First-principles data

At the r2SCAN ΔSCF on r2SCAN+rVV10 geometries level, a Ni atom (in C3NiO3; bonded to 3 C, and to Si and 2 Ni of the surface) of reacted Ni(CO)4 (split into C3NiO3 (on Ni and Si) and CO (on Ni)) on bare NiSi(010), in the setting Pnma, whose b is the shortest axis (coverage 0.89 per nm²) (remark: its lab check passed, but had no case like this; the thin slab distorts; the surface is metastable, as it has a lower form; its calibration, in a metal, may not carry over; other products may be lower; less sure for a transition metal in a compound) shows a core-level Ni 2p3/2 binding energy (from the Fermi level, calibrated to one measured line) of 854.19 eV.